Crystal & Symmetry & Theory & CBM effective mass [m_e] \\
\hline
Na$_{2}$AuPO$_{4}$ & I$\bar{4}$2m & AM05 & 0.46 \\